DFT results

At the PBEsol level, VTaB4 (Immm) shows a resistivity at 300 K of 12.9 μΩ cm.
According to PBEsol, RuTi3 (Cmcm) has a resistivity at 300 K of 36.4 μΩ cm.
At the PBEsol level, AuPd2V (P4/mmm) shows a resistivity at 300 K of 13.3 μΩ cm.
According to PBEsol, Al2TiSi (I-4m2) (in the ZrAl2Si lattice) (remark: doubtful) has a resistivity at 300 K of 58.0 μΩ cm.
According to PBEsol, Y2Pt3PdAl2 (P3m1) has a resistivity at 300 K of 18.4 μΩ cm.
At the PBEsol level, Al2Ta3Ti3C4 (P3m1) shows a resistivity at 300 K of 34.2 μΩ cm.
At the PBEsol level, Pt7Hf (Fm-3m) shows a resistivity at 300 K of 13.6 μΩ cm.
According to r²SCAN, AlWMo (Fmm2) (in the TiWAl lattice) has a resistivity at 300 K of 52.7 μΩ cm.
According to PBEsol, Hf2N (dihafnium nitride) (I4_1/amd) has a resistivity at 300 K of 39.6 μΩ cm.
According to PBEsol, Mo2W2Ge3Si5 (P4mm) has a resistivity at 300 K of 19.3 μΩ cm.
At the PBEsol level, ZnW (P2_1/m) shows a resistivity at 300 K of 15.2 μΩ cm.
According to PBEsol, LuLaS2 (R3m) has a resistivity at 300 K of 24.8 μΩ cm.